formula  system  functional  remark  result
amorphous In-Ga oxide (In:Ga = 3:1)  metal with a share of the trapped electrons at interstitial H (charge -1; with two electrons trapped on metals)  HSE06 ΔSCF on r2SCAN geometries  not checked against measurements; a learned potential made the glass; some sites may ionize in a larger cell; some sites aren't minima in HSE06; some sites include a lasting rearrangement of the glass; most sites are probably less stable than at charge +1  1σ spread of the Ga 2p core-level binding-energy shift over 8 sites where that atom is Ga 0.32 eV
amorphous Ga2O3  metal atom (of those within 4 Å) whose 1s level changes most at an O vacancy (charge +2)  r2SCAN ΔSCF  not checked against measurements; a learned potential made the glass; some sites aren't minima in HSE06; some sites include a lasting rearrangement of the glass  1σ spread of the Ga 2p core-level binding-energy shift over 39 sites where that atom is Ga 0.39 eV
amorphous Ga-Zn oxide (Ga:Zn = 1:2)  nearest metal to an H on metal at an O vacancy holding two H (charge +2)  HSE06 ΔSCF on r2SCAN geometries  not checked against measurements; a learned potential made the glass  1σ spread of the Ga 2p core-level binding-energy shift over 4 sites where that atom is Ga 0.51 eV
non-crystalline In–Ga–Zn oxide with [In]:[Ga]:[Zn] = 2:1:1  nearest metal to an H on metal at interstitial H (charge -1)  r2SCAN ΔSCF  not checked against measurements; a learned potential made the glass; some sites include a lasting rearrangement of the glass; most sites probably have a lower form  1σ spread of the Ga 2p core-level binding-energy shift over 8 sites where that atom is Ga 0.34 eV